First-principles data

Formula & System & Method & Remark & Result \\
\hline
a Si dangling bond (backed by three N) with added S near the interface of SiO2 on Si3N4 & 6.8 Å into the amorphous Si3N4 from interface 1 & r2SCAN & one site in one model; the site was built around H, so may be tight; a lower structure may be missing; the passivant also bonds to other atoms; not checked against measurements & passivation reaction energy (negative if exothermic) exchanging atoms with orthorhombic S8 (Fermi level at mid-gap of amorphous Si3N4) 0.22 eV; passivation reaction energy (negative if exothermic) from H2S, releasing H2 (Fermi level at mid-gap of amorphous Si3N4) 0.50 eV \\
Si dangling bond (backed by two Si and one O) with added S near the interface of SiO2 on Si0.75Ge0.25(001) strained to Si & located in Si0.75Ge0.25, interface 2 at a distance of 0.8 Å & HSE06 & one site in one model; the site was built around H, so may be tight; a lower structure may be missing; the passivant also bonds to other atoms; not checked against measurements & passivation reaction energy (negative if exothermic) exchanging atoms with orthorhombic S8 (Fermi level at mid-gap of Si0.75Ge0.25) -0.25 eV; passivation reaction energy (negative if exothermic) from H2S, releasing H2 (Fermi level at mid-gap of Si0.75Ge0.25) 0.18 eV \\
C dangling bond with three Si neighbors and an added S atom near the polar 4H-SiC/SiO2 interface & 0.9 Å from the SiO2/4H-SiC(000-1) C-face interface (interface 2), on the 4H-SiC side & HSE06 & one site in one model; the site was built around H, so may be tight; a lower structure may be missing; its depth differs with its charge; not checked against measurements & passivation reaction energy (negative if exothermic) exchanging atoms with orthorhombic S8 (Fermi level at mid-gap of 4H-SiC) 0.43 eV; passivation reaction energy (negative if exothermic) from H2S, releasing H2 (Fermi level at mid-gap of 4H-SiC) 0.86 eV \\